DFT results

Calculations on a (1 0 0) slab of CaLa₂B₁₀O₁₉ in #5 (terminated by B over O) with DFT-r2SCAN yield a surface energy of 1.16 J m⁻².
With DFT-r2SCAN, we obtain for a (1 0 1) slab of Ba₂Zn₃As₂O₂ in #139 (terminated by As over Zn, from the bulk band edges) an ionization potential of 3.82 eV.